Simulation summary

At the r²SCAN level, a Ga atom (bonded to 4 O; to 5 O without the defect; 2.37 Å from the defect) at an O vacancy (charge +2; the missing O was bonded to 1 In, 2 Ga and 1 Zn; nearest metals Zn at 2.2 Å, Ga at 2.3 Å, Ga at 2.4 Å, In at 2.5 Å and Zn at 3.4 Å) in non-crystalline In–Ga–Zn oxide with [In]:[Ga]:[Zn] = 3:1:2 (remark: such values missed their lab check; a learned potential made the glass) shows a quadrupole interaction constant C_Q of the ⁷¹Ga nucleus of -18.7 MHz and an electric-field-gradient (EFG) asymmetry η of 0.52.
According to HSE, Ga-site Si near the a-Al2O3/a-InGaZnO4 interface (z = 0.3 Å into a-InGaZnO4 (z = 0 at interface 2), bonding neighbors: 5 O) (remark: one site in one model; this method missed its lab check) has an isotropic O-17 hyperfine coupling constant of the atom with the largest spin density, charge state +2 of -58.2 MHz.
According to PBEsol on r2SCAN geometries, the K_Mo defect in MoP (space group P-6m2, hexagonal) (remark: not checked against measurements) has a dissolution energy of K with elemental bulk K and Mo as reference states of 5.41 eV.
According to DD-PBE0 on HSE06 geometries, the V_O-V_O associate in zircon-type ZrSiO4 (charge -1, spin 1/2, about C2 symmetry, nucleus: O with 1 Si at 1.62 Å and 2 Zr at 2.13 to 2.26 Å, 3.96 Å from the atom with the most spin, mean of 2 alike) (remark: this charge is never the stable one; the sign means little, as η is near 1) has a ¹⁷O NQCC of -2.73 MHz.
According to PBE0-D4//rev-vdW-DF2, solid Cr(C14H17)2 (C14H17 has SMILES Cc1cc2c(C)c(C)c(C)c(C)c2[cH-]1) (molecular crystal, space group C2/c, Z = 2 in the primitive cell) (remark: the same calculation in rev-vdW-DF2 missed its lab check on differences between like compounds) has a vibrationless sublimation energy Δ_subE at 0 K of 130.9 kJ mol⁻¹, an enthalpy of sublimation at 298 K, estimated as the static sublimation energy minus 2RT of 126.0 kJ mol⁻¹ and a D4 dispersion contribution to the static sublimation energy of 158.5 kJ mol⁻¹.
At the r2SCAN-D4//ωB97X-D3(BJ) level, gaseous MnCp(CO)(CNMe) (name: carbonyl(cyclopentadienyl)(methyl isocyanide)manganese) (remark: not checked against measurements) shows a first VDE of the corresponding monoanion of 1.73 eV.
At the PBEsol on HSE06 geometries level, the S_O defect in B1 MgO (charge +3, spin 1/2, about C1 symmetry, nucleus: O with 6 Mg at 2.12 to 2.28 Å, 2.51 Å from the atom with the most spin) (remark: this charge is never the stable one) shows an isotropic ¹⁷O hyperfine constant A_iso of -22.2 MHz, a ¹⁷O dipolar hyperfine coupling T (A∥ = a_iso + 2T) of -39.4 MHz, a ¹⁷O NQCC of -4.52 MHz and a net spin within the atom's Voronoi cell of 0.256 electrons.
According to RPBE, in-plane Pd diffusion at the Rh(111)/TiN(111) coincidence interface (Ti-terminated TiN) (surface cell ratio 16:13, misorientation 13.9°, ε1 = -0.4% and ε2 = -0.4% in TiN) (remark: the same calculation in r2SCAN missed its lab check; an idealized interface) has an energy penalty for substitutional occupancy by Pd relative to its most stable state there of 0.00 eV.
At the HSE level, Br on Se's site in rhombohedral Bi2Se3 (space group R-3m) (on the 6c site with 3 Bi neighbours at a mean 2.85 Å) shows a nearest-neighbour distance dNN of Br (neighbour: Bi), charge +1 of 3.04 Å and a Δr(Br) from the lattice site, q = +1 of 0.04 Å.
According to transition-state theory on HSE06//r2SCAN+rVV10 with r2SCAN+rVV10's prefactor, a single Mg adatom on bare AlN(10-10) (remark: the same calculation in r2SCAN+rVV10 missed its lab check on barriers) has a jump rate per path along the easiest diffusion direction at 25 °C of 6.4e+08 s⁻¹, a jump rate per path along the easiest diffusion direction at 100 °C of 3.6e+09 s⁻¹, a jump rate per path along the easiest diffusion direction at 250 °C of 2.6e+10 s⁻¹ and a jump rate per path along the easiest diffusion direction at 400 °C of 8e+10 s⁻¹.
According to G0W0@ωB97X-D3(BJ)//ωB97X-D3(BJ), gaseous PhPO3H2 (name: phenylphosphonic acid) has a binding energy of occupied level 13 counted down from the HOMO, degenerate levels counted once of 15.7 eV, a binding energy of occupied level 14 counted down from the HOMO, degenerate levels counted once of 16.5 eV, a binding energy of occupied level 15 counted down from the HOMO, degenerate levels counted once of 17.7 eV, a binding energy of occupied level 16 counted down from the HOMO, degenerate levels counted once of 18.7 eV and a binding energy of occupied level 17 counted down from the HOMO, degenerate levels counted once of 19.7 eV.
At the HSE06 on r2SCAN geometries level, an O atom (bonded to 3 Ga; 3.70 Å from the defect) at interstitial H (charge +1; as a hydroxyl; nearest metals Ga at 2.5 Å, Ga at 2.7 Å, Ga at 2.7 Å, In at 2.7 Å and Ga at 3.3 Å) in amorphous ternary oxide containing indium and gallium in a mole ratio of 1 to 2 (remark: such values missed their lab check; a learned potential made the glass) shows a ¹⁷O QCC (C_Q) of 5.45 MHz.
According to B3LYP-D4/C-PCM, Int-2 in the breaking of the silicon–nitrogen bond of SiF3–NHSiH3 (cluster model for silicon nitride) by aqueous F⁻ (2 further explicit waters, etchant at 1 mol/L, associative path; at this point: adduct) has a Si-N bond distance (bond to the leaving group) of 1.812 Å, a silicon–oxygen distance in the new bond of 2.024 Å and an angle between the newly formed bond and the leaving-group bond of 89 degrees.
According to LAK with a full core hole on r2SCAN geometries, an O atom (neighbours Ga at 1.87 Å (which has 5 O), Zn at 2.02 Å (4 O), Zn at 2.03 Å (5 O), In at 2.20 Å (6 O)) in non-crystalline In–Ga–Zn oxide with [In]:[Ga]:[Zn] = 3:2:1 (melt-quench model no. 1, without defects, 1 eV smearing, energy calibration from the experimental ZnO peak position) (remark: not checked against measurements; a learned potential made the glass) has an O K-edge absorption intensity at the top of peak 1 of 4 (as a cross section) of 0.87 Mb, a maximum cross-section σ_max of O K-edge absorption peak 2 of 4 of 0.98 Mb, a photoabsorption cross-section σ at the 3rd of 4 O K-edge peaks of 0.96 Mb and a maximum cross-section of the 4th of 4 peaks in the O K-edge absorption spectrum of 0.40 Mb.
According to PBEsol on HSE06 geometries, the Cl_i defect in Si-I (charge 0, spin 1/2, about C2 symmetry, nucleus: Si with 4 Si at 2.30 to 2.38 Å, 2.37 Å from the atom with the most spin, mean of 2 alike) (remark: the cell is far too small for this state; sensitive to the k-mesh) has a net spin within the atom's Voronoi cell of 0.017 electrons.
At the harmonic transition-state theory on r2SCAN+rVV10//rev-vdW-DF2 level, the reaction HfF2* + H* → HfF* + HF* on Hf/N-terminated HfN(100) (remark: the same calculation in rev-vdW-DF2 missed its lab check on barriers; freeing the products takes more than this barrier; the path's real top is probably higher; only an estimate, as no saddle converged; a reactant or product has no intact minimum) shows a 200 °C forward rate constant per site at unit coverages, log10(k/s⁻¹) of -23.0, a 300 °C forward rate constant per site at unit coverages, log10(k/s⁻¹) of -16.7 and a 400 °C forward rate constant per site at unit coverages, log10(k/s⁻¹) of -12.3.